DFT results

With r²SCAN+U, we obtain for Ni2Ge3O8 (C2/m) an atomic volume of 10.2 Å³/atom. Calculations on Zr₄AlSnC₂ (P-6m2) with r2SCAN yield an atomic volume of 17.7 Å³/atom. With r2SCAN, we obtain for Hg₆Cd₃₀O₃₂(PO₄) (Cm) (no spin) an atomic volume of 13.8 Å³/atom. Calculations on Li₄TaO₅ (I4/m) with PBEsol yield an atomic volume of 8.9 Å³/atom.